According to DFT-PBE, Si2CGe (R3m) (under +0.5% of biaxial strain in the (0001) plane (on the ordered crystal's own axes)) has a near-Fermi-level density of states (DOS, window half-width ≈ 0.4 eV) of 0.199 states/eV per atom. According to PW91, a neutral Sn vacancy in Ti2ZnSn (Pmmm) (32-atom cell) has a near-Fermi-level density of states (DOS, window half-width ≈ 0.4 eV) of 0.868 states/eV per atom. According to DFT-PBE, a substitutional Cl impurity at the Se site (6-fold site) in a sheet of Bi₃Se₄ (1 in every 16 substituted) (remark: doubtful) has a near-Fermi-level density of states (DOS, window half-width ≈ 0.4 eV) of 0.263 states/eV per atom. At the DFT-PBEsol level, Ti₄NbN₅ (C2/m) shows a near-Fermi-level density of states (DOS, window half-width ≈ 0.4 eV) of 0.423 states/eV per atom. According to DFT-PBE, Ta₂SiGe (Pmmm) has a near-Fermi-level density of states (DOS, window half-width ≈ 0.4 eV) of 0.444 states/eV per atom. At the DFT-PBE level, Au₄Pd₂InBi (P4/mmm) shows a near-Fermi-level density of states (DOS, window half-width ≈ 0.4 eV) of 0.401 states/eV per atom. At the DFT-PBE level, a neutral missing O atom (site 1 of 4) in WTi₂VO₈ (Cmm2) (periodic cell with 24 atoms) shows a near-Fermi-level density of states (DOS, window half-width ≈ 0.4 eV) of 0.433 states/eV per atom, a spin polarization near the Fermi level of 38.10 %, a net spin magnetic moment per cell of 5.969 μB and a maximum site-projected spin moment of 1.512 μB. According to DFT-PBEsol, Ga₄AlB₃N₄As₄ (P3m1) has a near-Fermi-level density of states (DOS, window half-width ≈ 0.4 eV) of 0.066 states/eV per atom and a ΔE_mix vs. P3m1 GaAlNAs and P3m1 GaBNAs of 46.34 meV/atom. According to DFT (LDA), Ni₃S₄ (I4₁/amd) has a near-Fermi-level density of states (DOS, window half-width ≈ 0.4 eV) of 0.608 states/eV per atom. According to DFT (LDA), Pb₂Ge₅Si₅ (P3m1) has a near-Fermi-level density of states (DOS, window half-width ≈ 0.4 eV) of 0.077 states/eV per atom. At the DFT-r2SCAN level, TaW2N3 (R32) shows a near-Fermi-level density of states (DOS, window half-width ≈ 0.4 eV) of 0.434 states/eV per atom. According to rev-vdW-DF2, Sb substituting for Se in TaWS2Se2 (P-6m2) (1 in 8) (remark: doubtful) has a near-Fermi-level density of states (DOS, window half-width ≈ 0.4 eV) of 0.491 states/eV per atom. According to PBE+D3(BJ), Sb₂AsS₂ (C2/m) has a near-Fermi-level density of states (DOS, window half-width ≈ 0.4 eV) of 0.048 states/eV per atom. At the DFT-r2SCAN level, a neutral missing O atom (site 2 of 3) in Ti₃VO₈ (Cmmm) (periodic cell with 24 atoms) (remark: doubtful) shows a near-Fermi-level density of states (DOS, window half-width ≈ 0.4 eV) of 0.271 states/eV per atom. According to DFT-PBEsol, a neutral Te-on-Pt antisite in moncheite (PtTe₂) (periodic cell with 27 atoms) has a near-Fermi-level density of states (DOS, window half-width ≈ 0.4 eV) of 0.431 states/eV per atom. According to DFT-PBE, Ti₂TaNbO₈ (Immm) (remark: doubtful) has a near-Fermi-level density of states (DOS, window half-width ≈ 0.4 eV) of 0.463 states/eV per atom and a spin polarization near the Fermi level of 32.89 %. According to PW91, a two-dimensional structure of ZrTe₂ has a near-Fermi-level density of states (DOS, window half-width ≈ 0.4 eV) of 0.295 states/eV per atom. At the DFT-PBEsol level, C substituting for B in AlB2-type HfB2 (P6/mmm) (1 in 16) shows a near-Fermi-level density of states (DOS, window half-width ≈ 0.4 eV) of 0.135 states/eV per atom. At the revPBE level, a substitutional W impurity at the Fe site in Li₂FeTe₂ (P-4m2) (with 16.7% tungsten) (remark: not the ground state) shows a near-Fermi-level density of states (DOS, window half-width ≈ 0.4 eV) of 0.515 states/eV per atom, a spin polarization near the Fermi level of -96.32 %, a net spin magnetic moment per cell of 16 μB and a maximum site-projected spin moment of 3.423 μB. According to DFT-PBE, a neutral missing Sn atom (site 2 of 3) in GeSiCSn (P3m1) (periodic cell with 36 atoms) has a near-Fermi-level density of states (DOS, window half-width ≈ 0.4 eV) of 0.136 states/eV per atom. According to r2SCAN+SOC, a Mo substitutional in body-centered cubic W (1 in every 32 substituted) has a near-Fermi-level density of states (DOS, window half-width ≈ 0.4 eV) of 0.399 states/eV per atom. At the PW91 level, a substitutional C impurity at the N site in WC-type VN (P-6m2) (with 12.5% carbon) (remark: doubtful) shows a near-Fermi-level density of states (DOS, window half-width ≈ 0.4 eV) of 0.351 states/eV per atom. At the DFT-r2SCAN level, a neutral missing Pt atom in L11 PtCu (R-3m) (periodic cell with 32 atoms) shows a near-Fermi-level density of states (DOS, window half-width ≈ 0.4 eV) of 0.498 states/eV per atom. At the DFT-PBEsol level, VNbO₄ (F222) shows a near-Fermi-level density of states (DOS, window half-width ≈ 0.4 eV) of 0.536 states/eV per atom, a spin polarization near the Fermi level of 88.14 % and a maximum site-projected spin moment of 1.647 μB.